Simulation summary

TaCo (space group Pmma)
functional: HSE06
mean atomic volume: 13.8 A^3/atom

Ti<sub>2</sub>CrCoPt<sub>2</sub>Al<sub>2</sub> (space group Pmmm)
functional: PBEsol
ΔE<sub>f</sub>: -0.65 eV atom⁻¹

NbV4Rh (space group F-43m), +1.5% uniaxial strain along [001]
functional: HSE06
mean atomic volume: 14.1 A^3/atom

HfTi<sub>3</sub>CrC<sub>5</sub> (space group R3m), (0001) plane strained biaxially by -2.25%
functional: r2SCAN
strain perpendicular to the (0001) plane: 1.442 %

Mg<sub>6</sub>FeS<sub>6</sub>O<sub>2</sub> (space group I4/mmm)
functional: PBEsol
net magnetic moment μ: 0.13 μB/atom

NbCo<sub>2</sub> (space group P6<sub>3</sub>/mmc), (10-10) plane strained biaxially by -1.5%
functional: PBEsol
lattice constant c: 7.536 Å
density: 9.692 g/cm³
mean nearest-neighbour (NN) spacing: 2.445 Å
shortest Nb nearest-neighbour distance: 2.709 Å
maximum distance from Nb to its first-shell neighbors: 2.909 Å
strain perpendicular to the (10-10) plane: 1.221 %

Sc<sub>4</sub>SnTe<sub>3</sub> (space group Pm-3m), in the Sc<sub>4</sub>GeTe<sub>3</sub> lattice
functional: r2SCAN
bulk elastic modulus: 82 GPa

ZrFeSi (space group P4/nmm), in the LuFeSi lattice
functional: HISS
calculated VBM–CBM gap: 0.00 eV